* Mn1 Rh3 Y2 (R-3m, rhombohedral): DFT-PBE volumetric mass density 8.40 g/cm^3, energy relative to competing phases 1 meV/atom, cohesive energy 5.56 eV atom⁻¹, DOS(EF) 0.64 per eV per atom
* LaBr3 (lanthanum bromide) (P6_3/mmc, hexagonal): r2SCAN+D4 volumetric mass density 3.80 g/cm^3, energy relative to competing phases 154 meV/atom; vs experiment: LaBr3 (hexagonal, P63/m): density 5.1 g/cm³ (298 K)
* C2 F2 Lu3 Tb1 (R3m, rhombohedral): DFT (r2SCAN) volumetric mass density 9.20 g/cm^3, energy relative to competing phases 13 meV/atom, DOS(EF) 0.16 per eV per atom
* Br3 Cd1 Cs2 I1 (P2_1/m, monoclinic): r2SCAN+rVV10 volumetric mass density 4.27 g/cm^3, energy relative to competing phases 18 meV/atom, cohesive energy 2.83 eV atom⁻¹